[r²SCAN] tetragonal Ce2 Cu2 O2 Se1 Te1 (P4mm): enthalpy of formation = -2.09 eV per atom
[r²SCAN+rVV10] (XeF2)(N2O4) (P-1): dE_g/dP = -121 meV/GPa, theoretical bandgap volume deformation potential αV = 1.69 eV, theoretical volume deformation potential of the minimum direct band gap = 0.65 eV, bulk modulus under hydrostatic loading = 13.9 GPa
[r²SCAN+rVV10 shifted to the HSE06 gap] monoclinic Tl3Tb2ErSe6 (thallium terbium erbium selenide) (C2/m): na(589 nm) = 2.95, refractive index along the b axis at 589 nm = 2.95, refractive index at 589 nm normal to the ab plane = 3.07
[r²SCAN+U] FeAlW2O8 (P-1): largest sphere-integrated spin magnetisation = 3.87 Bohr magnetons, stabilization energy of the best altermagnetic state over the best competing magnetic state = -41 meV per magnetic atom